| compound | space group | system | theory | result | experiment |
|---|---|---|---|---|---|
| monoclinic Cs$_3$C$_2$Br | Cm | - | DFT-r2SCAN | mass density 2.96 g cm⁻³; decomposition energy (negative if stable) 226 meV atom⁻¹; cohesive energy (E$_{coh}$) 3.58 eV atom⁻¹ | - |
| cubic TaV$_2$In | Fm-3m | - | DFT-r2SCAN | mass density 9.80 g cm⁻³; decomposition energy (negative if stable) 1 meV atom⁻¹; cohesive energy (E$_{coh}$) 5.04 eV atom⁻¹ | - |
| trigonal ThC | P3m1 | - | DFT-r2SCAN | mass density 10.52 g cm⁻³; cohesive energy (E$_{coh}$) 7.16 eV atom⁻¹; DOS at the Fermi level 0.336 per eV per atom | ThC (Fm-3m): cohesive energy 1435 kJ/mol (heats of formation); ThC (cubic, Fm-3m): density 10.67 g/cm³ (theoretical) |
| ScIrB | C2/m | no spin | DFT-r2SCAN | mass density 10.21 g cm⁻³; cohesive energy (E$_{coh}$) 6.61 eV atom⁻¹; DOS at the Fermi level 0.397 per eV per atom | - |
| orthorhombic CaLaCo$_2$Ru$_2$ | Imm2 | - | DFT-PBEsol | mass density 8.33 g cm⁻³; decomposition energy (negative if stable) 105 meV atom⁻¹; DOS at the Fermi level 1.06 per eV per atom | - |
| tetragonal BaLa$_3$As$_3$S | P4/nmm | - | DFT-r2SCAN | mass density 5.51 g cm⁻³; decomposition energy (negative if stable) 9 meV atom⁻¹; cohesive energy (E$_{coh}$) 5.15 eV atom⁻¹ | - |
| ZrB | Pnma | - | DFT-r2SCAN | mass density 6.23 g cm⁻³; cohesive energy (E$_{coh}$) 6.68 eV atom⁻¹; DOS at the Fermi level 0.576 per eV per atom | ZrB (NaCl type, Fm-3m): density 6.7 g/cm³ (from X-rays) |
| orthorhombic PtTi$_2$O$_6$ | Pnc2 | - | DFT-r2SCAN | mass density 6.85 g cm⁻³; decomposition energy (negative if stable) 7 meV atom⁻¹; cohesive energy (E$_{coh}$) 5.98 eV atom⁻¹ | - |
| hexagonal AgF$_3$ | P6$_1$22 | - | DFT-r2SCAN | mass density 4.86 g cm⁻³; decomposition energy (negative if stable) 5 meV atom⁻¹; cohesive energy (E$_{coh}$) 2.51 eV atom⁻¹ | - |
| monoclinic FeInIrS$_5$ | C2/m | - | r²SCAN+rVV10 | mass density 6.31 g cm⁻³; decomposition energy (negative if stable) 40 meV atom⁻¹; cohesive energy (E$_{coh}$) 4.40 eV atom⁻¹ | - |
| SrZnSn5 | P1 | - | DFT-r2SCAN | mass density 5.51 g cm⁻³; decomposition energy (negative if stable) 45 meV atom⁻¹; cohesive energy (E$_{coh}$) 3.02 eV atom⁻¹ | - |
| pseudobrookite Ga$_2$TiO$_5$ | - | - | DFT-r2SCAN | mass density 5.00 g cm⁻³; cohesive energy (E$_{coh}$) 5.58 eV atom⁻¹ | - |
| orthorhombic MoMn$_2$C | Pnma | - | DFT-r2SCAN | mass density 8.31 g cm⁻³; decomposition energy (negative if stable) 139 meV atom⁻¹; cohesive energy (E$_{coh}$) 4.88 eV atom⁻¹; DOS at the Fermi level 0.48 per eV per atom | - |
| cubic BiPt$_3$O$_4$ | Pm-3n | - | DFT-PBEsol | mass density 13.87 g cm⁻³; decomposition energy (negative if stable) 297 meV atom⁻¹; DOS at the Fermi level 0.47 per eV per atom | - |
| tetragonal Ba$_2$Sm$_2$ZnMn$_2$FeO$_{10}$ | P-4m2 | - | r²SCANh | mass density 6.77 g cm⁻³ | - |
| triclinic Bi$_3$S$_5$ | P1 | - | r²SCAN+rVV10 | mass density 6.52 g cm⁻³; decomposition energy (negative if stable) 13 meV atom⁻¹; cohesive energy (E$_{coh}$) 3.29 eV atom⁻¹ | - |
| CoGaNbS5 | P-3m1 | - | r²SCAN+rVV10 | mass density 4.38 g cm⁻³; cohesive energy (E$_{coh}$) 4.61 eV atom⁻¹; DOS at the Fermi level 0.302 per eV per atom | - |
| LaZnO2 | P-3m1 | - | DFT-r2SCAN | mass density 5.02 g cm⁻³; decomposition energy (negative if stable) 150 meV atom⁻¹; cohesive energy (E$_{coh}$) 5.33 eV atom⁻¹ | - |
| orthorhombic Mg$_2$SbN$_3$ | Ccc2 | treated as non-magnetic | DFT-r2SCAN | mass density 3.52 g cm⁻³; cohesive energy (E$_{coh}$) 3.74 eV atom⁻¹ | - |
| orthorhombic BaInAlSi | Cmcm | - | DFT-r2SCAN | mass density 4.86 g cm⁻³; decomposition energy (negative if stable) 71 meV atom⁻¹; cohesive energy (E$_{coh}$) 3.58 eV atom⁻¹; DOS at the Fermi level 0.25 per eV per atom | - |
| YNiTiS5 | Pbam | - | r²SCAN+rVV10 | mass density 3.89 g cm⁻³; decomposition energy (negative if stable) 100 meV atom⁻¹; cohesive energy (E$_{coh}$) 5.07 eV atom⁻¹; DOS at the Fermi level 0.06 per eV per atom | - |
| orthorhombic TiMoSi$_2$ | Pmc2$_1$ | - | DFT-r2SCAN | mass density 5.82 g cm⁻³; decomposition energy (negative if stable) 73 meV atom⁻¹; cohesive energy (E$_{coh}$) 5.49 eV atom⁻¹; DOS at the Fermi level 0.31 per eV per atom | - |
| tetragonal Ta$_{20}$B$_{13}$ | I4/mcm | treated as non-magnetic | DFT-r2SCAN | mass density 14.88 g cm⁻³; cohesive energy (E$_{coh}$) 7.96 eV atom⁻¹; DOS at the Fermi level 0.293 per eV per atom | - |
| orthorhombic TeS$_2$ | Ama2 | treated as non-magnetic | r²SCAN+rVV10 | mass density 3.55 g cm⁻³; cohesive energy (E$_{coh}$) 2.81 eV atom⁻¹ | - |
| orthorhombic MgVCrCuZnSn | Cmcm | - | DFT-r2SCAN | mass density 6.27 g cm⁻³; decomposition energy (negative if stable) 103 meV atom⁻¹; cohesive energy (E$_{coh}$) 3.14 eV atom⁻¹; DOS at the Fermi level 0.48 per eV per atom | - |
| NiCo2SnO6 | R3 | - | r²SCAN+U+rVV10 | mass density 6.68 g cm⁻³; decomposition energy (negative if stable) 85 meV atom⁻¹ | - |
| trigonal MgGaBi | P3m1 | - | r²SCAN+rVV10 | mass density 6.68 g cm⁻³; decomposition energy (negative if stable) 204 meV atom⁻¹; cohesive energy (E$_{coh}$) 2.43 eV atom⁻¹; DOS at the Fermi level 0.32 per eV per atom | - |
| orthorhombic CoC | Cmcm | - | r²SCAN+rVV10 | mass density 7.20 g cm⁻³; decomposition energy (negative if stable) 671 meV atom⁻¹; cohesive energy (E$_{coh}$) 5.68 eV atom⁻¹; DOS at the Fermi level 0.37 per eV per atom | - |
| orthorhombic ScNiIr$_5$SnB | Imm2 | - | DFT-r2SCAN | mass density 15.60 g cm⁻³; cohesive energy (E$_{coh}$) 6.43 eV atom⁻¹; DOS at the Fermi level 0.396 per eV per atom | - |
| monoclinic MnFe$_{11}$B$_{24}$ | Pm | - | DFT-r2SCAN | mass density 6.03 g cm⁻³; decomposition energy (negative if stable) 63 meV atom⁻¹; cohesive energy (E$_{coh}$) 5.77 eV atom⁻¹; DOS at the Fermi level 0.18 per eV per atom | - |
| CaRu2O4 | P21/c | no spin | DFT-r2SCAN | mass density 6.77 g cm⁻³; cohesive energy (E$_{coh}$) 5.34 eV atom⁻¹ | - |
| monoclinic Li$_5$MgNi$_2$ScIrO$_{10}$ | C2 | - | DFT-r2SCAN | mass density 5.30 g cm⁻³; decomposition energy (negative if stable) 55 meV atom⁻¹; cohesive energy (E$_{coh}$) 4.91 eV atom⁻¹ | - |